Within B3LYP-D4/C-PCM with no outer waters, aqueous [Ge(C2H4O2)(OH)4]²⁻ (octahedral, singlet, ligand bound by 2 alcohol O; ligand, in any protonation state: ethylene glycol) is found to have a length of the O–H bond to the most positive H atom of 0.967 Å, a zero-point energy of 304.7 kJ/mol and a coordination number of germanium of 6. [La(C4H5O6)(H2O)7]²⁺ in aqueous solution (square antiprismatic, singlet, ligand bound by 1 carboxyl O, protonated at alcohol O ×2 and carboxyl O; ligand, in any protonation state: L-tartrate) was studied in B3LYP-D4/C-PCM with no outer waters, where its length of the O–H bond to the most positive H atom equals 0.970 Å, its zero-point energy equals 717.9 kJ/mol and its coordination number of lanthanum equals 8. Within B3LYP-D4/C-PCM with no outer waters, the TiO(C6H5O)(OH)3²⁻ ion in water solution (distorted square pyramidal, singlet, ligand bound by 1 phenolic O; ligand, in any protonation state: phenolate) is found to have a length of the O–H bond to the most positive H atom of 0.968 Å, a zero-point energy of 351.2 kJ/mol and a coordination number of titanium of 5. Within B3LYP-D4/C-PCM with no outer waters, [Zr(C8H4O4)(OH)2(H2O)3] dissolved in water (capped octahedral, singlet, ligand bound by 2 carboxyl O; ligand, in any protonation state: phthalate) is found to have a length of the O–H bond to the most positive H atom of 0.972 Å, a zero-point energy of 544.8 kJ/mol and a coordination number of zirconium of 7. Within B3LYP-D4/C-PCM with no outer waters, [Ba(OH)(H2O)7]⁺(aq) (dodecahedral ligand environment, total spin 0) is found to have a length of the O–H bond to the most positive H atom of 0.969 Å, a zero-point energy of 447.9 kJ/mol and a coordination number of barium of 8. [Rh(C5H7O2)(H2O)4]²⁺ in aqueous solution (octahedral, singlet, ligand bound by 2 carbonyl O; ligand, in any protonation state: acetylacetonate) was studied in B3LYP-D4/C-PCM with no outer waters, where its length of the O–H bond to the most positive H atom equals 0.975 Å, its zero-point energy equals 569.2 kJ/mol and its coordination number of rhodium equals 6. aqueous-phase [Mo(C2H5O7P2)(OH)(H2O)3]− (octahedral, quartet, ligand bound by 2 phosphoryl O, protonated at alcohol O and phosphoryl O; ligand, in any protonation state: 1-hydroxyethane-1,1-diphosphonate) was studied in B3LYP-D4/C-PCM with no outer waters, where its length of the O–H bond to the most positive H atom equals 0.972 Å, its zero-point energy equals 481.8 kJ/mol and its coordination number of molybdenum equals 6. aqueous-phase [Zr(H3SiO4)2(OH)3(H2O)]− (distorted octahedral, singlet, ligand bound by 2 O, protonated at O ×6; ligand, in any protonation state: silicate) was studied in B3LYP-D4/C-PCM with no outer waters, where its length of the O–H bond to the most positive H atom equals 0.969 Å, its zero-point energy equals 416.2 kJ/mol and its coordination number of zirconium equals 6. Within B3LYP-D4/C-PCM with no outer waters, aqueous [Ti(NH3)(OH)4(H2O)] (distorted octahedral, singlet) is found to have a length of the O–H bond to the most positive H atom of 0.970 Å, a zero-point energy of 294.8 kJ/mol and a coordination number of titanium of 6. Within B3LYP-D4/C-PCM with no outer waters, the MoO3(C6H5O3)(OH)²⁻ ion in water solution (distorted octahedral, singlet, ligand bound by 1 carbonyl O and 1 phenolic O; ligand, in any protonation state: maltolate) is found to have a length of the O–H bond to the most positive H atom of 0.967 Å, a zero-point energy of 323.2 kJ/mol and a coordination number of molybdenum of 6. Within B3LYP-D4/C-PCM with no outer waters, [WO(C4H4O6)(OH)(H2O)] dissolved in water (distorted square pyramidal, doublet, ligand bound by 1 alcohol O and 1 carboxyl O, protonated at alcohol O and carboxyl O; ligand, in any protonation state: L-tartrate) is found to have a length of the O–H bond to the most positive H atom of 0.974 Å, a zero-point energy of 354.2 kJ/mol and a coordination number of tungsten of 5. aqueous [Pt(C2H7NO)2]²⁺ (square planar, singlet, ligand bound by 2 alcohol OH and 2 amine N, protonated at coordinated alcohol O ×2; ligand, in any protonation state: ethanolamine) was studied in B3LYP-D4/C-PCM with no outer waters, where its length of the O–H bond to the most positive H atom equals 0.974 Å, its zero-point energy equals 542.9 kJ/mol and its coordination number of platinum equals 4. Within B3LYP-D4/C-PCM with no outer waters, [Fe(C3H4N2)2(H2O)4]²⁺ in aqueous solution (octahedral, quintet, ligand bound by 2 ring N, protonated at ring N ×2; ligand, in any protonation state: pyrazole) is found to have a length of the O–H bond to the most positive H atom of 0.971 Å, a zero-point energy of 640.8 kJ/mol and a coordination number of iron of 6. aqueous [Ca(SO4)(H2O)7] (square antiprismatic, singlet, ligand bound by 1 sulfuryl O; ligand, in any protonation state: sulfate) was studied in B3LYP-D4/C-PCM with no outer waters, where its length of the O–H bond to the most positive H atom equals 0.970 Å, its zero-point energy equals 488.1 kJ/mol and its coordination number of calcium equals 8. the Ca(C6H5O7)(OH)(H2O)3²⁻ ion in water solution (distorted capped trigonal prismatic, singlet, ligand bound by 1 alcohol OH and 2 carboxyl O, protonated at coordinated alcohol O; ligand, in any protonation state: citrate) was studied in B3LYP-D4/C-PCM with no outer waters, where its length of the O–H bond to the most positive H atom equals 0.969 Å, its zero-point energy equals 522.4 kJ/mol and its coordination number of calcium equals 7. aqueous [TiO(C2H4O2)(OH)2]²⁻ (distorted square pyramidal, singlet, ligand bound by 2 alcohol O; ligand, in any protonation state: ethylene glycol) was studied in B3LYP-D4/C-PCM with no outer waters, where its length of the O–H bond to the most positive H atom equals 0.968 Å, its zero-point energy equals 237.0 kJ/mol and its coordination number of titanium equals 5. Within B3LYP-D4/C-PCM with no outer waters, [Sn(C2H4NO2)(OH)(H2O)] dissolved in water (distorted seesaw, singlet, ligand bound by 1 amine N and 1 carboxyl O; ligand, in any protonation state: glycinate) is found to have a length of the O–H bond to the most positive H atom of 0.971 Å, a zero-point energy of 276.3 kJ/mol and a coordination number of tin of 4. [V(H3SiO4)(H2O)5]²⁺ in aqueous solution (octahedral, triplet, ligand bound by 1 O, protonated at O ×3; ligand, in any protonation state: silicate) was studied in B3LYP-D4/C-PCM with no outer waters, where its length of the O–H bond to the most positive H atom equals 0.972 Å, its zero-point energy equals 454.9 kJ/mol and its coordination number of vanadium equals 6. Within B3LYP-D4/C-PCM with no outer waters, [Ru(C6H5N3)2(H2O)4]³⁺(aq) (octahedral, doublet, ligand bound by 2 ring N, protonated at ring N ×2; ligand, in any protonation state: benzotriazole) is found to have a length of the O–H bond to the most positive H atom of 0.973 Å, a zero-point energy of 849.2 kJ/mol and a coordination number of ruthenium of 6. Within B3LYP-D4/C-PCM with no outer waters, [Ti(C4H5O6)(OH)2(H2O)2]⁺(aq) (distorted octahedral, singlet, ligand bound by 1 alcohol O and 1 alcohol OH, protonated at carboxyl O ×2 and coordinated alcohol O; ligand, in any protonation state: L-tartrate) is found to have a length of the O–H bond to the most positive H atom of 0.972 Å, a zero-point energy of 477.7 kJ/mol and a coordination number of titanium of 6. [CeF2(H2O)7]²⁺ in aqueous solution (tricapped trigonal prismatic, singlet) was studied in B3LYP-D4/C-PCM with no outer waters, where its length of the O–H bond to the most positive H atom equals 0.972 Å, its zero-point energy equals 455.7 kJ/mol and its coordination number of cerium equals 9. aqueous [VO(C4H4O6)(H2O)3] (distorted octahedral, doublet, ligand bound by 1 alcohol O and 1 carboxyl O, protonated at alcohol O and carboxyl O; ligand, in any protonation state: L-tartrate) was studied in B3LYP-D4/C-PCM with no outer waters, where its length of the O–H bond to the most positive H atom equals 0.971 Å, its zero-point energy equals 449.1 kJ/mol and its coordination number of vanadium equals 6. the Hf(H3SiO4)2(OH)4²⁻ ion in water solution (octahedral, singlet, ligand bound by 2 O, protonated at O ×6; ligand, in any protonation state: silicate) was studied in B3LYP-D4/C-PCM with no outer waters, where its length of the O–H bond to the most positive H atom equals 0.968 Å, its zero-point energy equals 381.2 kJ/mol and its coordination number of hafnium equals 6. [Co(C3H4N2)2(H2O)4]³⁺(aq) (octahedral, singlet, ligand bound by 2 ring N, protonated at ring N ×2; ligand, in any protonation state: pyrazole) was studied in B3LYP-D4/C-PCM with no outer waters, where its length of the O–H bond to the most positive H atom equals 0.975 Å, its zero-point energy equals 666.3 kJ/mol and its coordination number of cobalt equals 6. Within B3LYP-D4/C-PCM with no outer waters, aqueous-phase [Ta(C3H2O4)(C3H3O4)(OH)3]− (distorted octahedral, singlet, ligand bound by 3 carboxyl O, protonated at carboxyl O; ligand, in any protonation state: malonate) is found to have a length of the O–H bond to the most positive H atom of 0.969 Å, a zero-point energy of 416.9 kJ/mol and a coordination number of tantalum of 6.